With r²SCAN, we obtain for an O atom (bonded to 1 In, 1 Ga and 2 Zn; 3.35 Å from the defect) at an O vacancy (charge +2; the missing O was bonded to 1 In and 2 Ga; nearest metals In at 2.1 Å, Ga at 2.6 Å, Ga at 2.7 Å, Ga at 2.8 Å and Zn at 3.0 Å) in amorphous form of InGaZnO4 (remark: not checked against measurements; a learned potential made the glass; includes a lasting rearrangement of the glass; without the cell's charged background, about 0.2 eV higher per unit of positive charge; with the core hole its sign may differ) an initial-state O 1s binding energy relative to the average for oxygen in the defect-free film of 0.53 eV and a defect-induced initial-state shift in the O 1s binding energy of the same atom of 0.05 eV.